First-principles data

Calculations on orthorhombic LiSi₂N₃ [Cmc2₁, no. 36] with DFT (LDA) yield an energy of formation of -1.49 eV/atom.
Calculations on m-HfO₂ with RPBE (remark: doubtful: it includes the strain energy of another functional's geometry) yield an energy of formation of -3.27 eV/atom. Measurements on it find a formation enthalpy of -1113 kJ/mol, or -3.845 eV/atom (monoclinic, 298 K).
Calculations on orthorhombic Cr₈CN₃ [C222, no. 21] with MACE-MPA-0 (machine-learned potential) yield an energy of formation of -0.26 eV/atom.
Calculations on orthorhombic PdPtGeSi [Pmn2₁, no. 31] with DFT-PBEsol yield an energy of formation of -0.61 eV/atom.
Calculations on SnGeO4 [Cmmm] with WC yield an energy of formation of -1.57 eV/atom.
With PET-MAD-S 1.6+D3(BJ) (machine-learned potential), we obtain for a two-dimensional (2D) nanosheet of monoclinic ordered Sb₂S₀.₅SeTe₁.₅ [Cm, no. 8] (1 layer) an energy of formation of -0.17 eV/atom.
Calculations on CoPtGeSi [P21] with DFT-PBEsol yield an energy of formation of -0.37 eV/atom.
With PET-OMAD-S (machine-learned potential), we obtain for monoclinic indium gallium sulfide (InGaS₃) [Cc, no. 9] an energy of formation of -0.61 eV/atom.
With PET-OMat-S (machine-learned potential), we obtain for a sheet of In5GaTe5Se an energy of formation of -0.37 eV/atom.
With PBE+D3(BJ), we obtain for Rb2Sn2O3 [R-3m] an energy of formation of -1.49 eV/atom.
With DFT-PBE, we obtain for rhombohedral ordered Hf₀.₅Zr₀.₅C [R3̄m, no. 166] (remark: doubtful: it includes the strain energy of another functional's geometry) an energy of formation of -1.00 eV/atom.
Calculations on trigonal In-Pb-Al compound In₃PbAl₈ [P3̄m1, no. 164] with MACE-MPA-0 (machine-learned potential) (remark: doubtful: it relaxed to a cell whose proportions differ from the given one's by over 8%) yield an energy of formation of 0.18 eV/atom.
With DFT-r2SCAN, we obtain for hexagonal ordered LiSe₀.₅S₀.₅ [P6₃mc, no. 186] an energy of formation of -1.05 eV/atom.
Calculations on orthorhombic silver indium sulfide (AgInS₂) [Pna2₁, no. 33] with MACE-MPA-0 (machine-learned potential) yield an energy of formation of -0.44 eV/atom.
With DFT-PBE, we obtain for MgHgCd2Te4 [I-4] (remark: doubtful: it includes the strain energy of another functional's geometry) an energy of formation of -0.47 eV/atom.
With PBE+D3(BJ), we obtain for orthorhombic ordered Cs₀.₅Rb₀.₅SrCl₃ [Amm2, no. 38] an energy of formation of -2.43 eV/atom.
Calculations on orthorhombic ordered Zr₀.₅Ti₀.₅S₂ [P2₁2₁2, no. 18] with WC yield an energy of formation of -1.46 eV/atom.
Calculations on monoclinic niobium tungsten oxide (NbWO₄) [P2₁/c, no. 14] with DFT-PBE yield an energy of formation of -1.91 eV/atom.
Calculations on monoclinic InSe with rev-vdW-DF2 (remark: doubtful: it includes the strain energy of another functional's geometry) yield an energy of formation of -0.48 eV/atom. Experimentally, InSe (phase not stated) has a formation enthalpy of -28 kcal/mol (298 K).
Calculations on triclinic Re₃Se₄Cl [P1̄, no. 2] with DFT (LDA) (remark: doubtful: it includes the strain energy of another functional's geometry) yield an energy of formation of -0.46 eV/atom.
With WC, we obtain for cubic gallium oxide (Ga₂O₃) [Ia3̄, no. 206] (remark: doubtful: it includes the strain energy of another functional's geometry) an energy of formation of -1.90 eV/atom. Experimentally, Ga2O3 (β, C2/m) has a formation enthalpy of -260.3 kcal/mol (298 K).
With SCAN, we obtain for Pb2NiWO6 [Fm-3m] an energy of formation of -1.74 eV/atom.
With DFT-PBEsol, we obtain for Sn6Ge8SiC5 [Pm] an energy of formation of 0.63 eV/atom.
With rSCAN, we obtain for tetragonal WTeMo₂O₁₂ [I4mm, no. 107] (remark: doubtful: it includes the strain energy of another functional's geometry) an energy of formation of -1.83 eV/atom.
With DFT-PBE, we obtain for cubic Mn-Fe-Rh compound MnFeRh₂ [Fm3̄m, no. 225] (remark: doubtful: it includes the strain energy of another functional's geometry) an energy of formation of -0.07 eV/atom.
With DFT-PBEsol, we obtain for Si2GeN4 [Imma] (remark: doubtful) an energy of formation of -0.72 eV/atom.
With DFT-r2SCAN, we obtain for Sn3SiO8 [Immm] an energy of formation of -2.06 eV/atom.
With DFT-r2SCAN, we obtain for rhombohedral Cs₆OBr₄ [R3̄c, no. 167] an energy of formation of -1.87 eV/atom.
Calculations on monoclinic ordered GaSc₁.₅Al₀.₅BN₄ [C2, no. 5] with MACE-MPA-0 (machine-learned potential) (remark: doubtful: it relaxed to a cell whose proportions differ from the given one's by over 8%) yield an energy of formation of -0.98 eV/atom.
Calculations on monoclinic ordered Si₀.₅Ge₂.₅N₄ [Pm, no. 6] with MACE-MPA-0 (machine-learned potential) yield an energy of formation of -0.28 eV/atom.
With DFT-PBEsol, we obtain for monoclinic Y₂Lu₂S₃O₃ [C2, no. 5] (remark: doubtful: it includes the strain energy of another functional's geometry) an energy of formation of -2.71 eV/atom.
With PBEsol+D3(BJ), we obtain for Al2GaP2As [Imm2] (remark: doubtful: it includes the strain energy of another functional's geometry) an energy of formation of -0.41 eV/atom.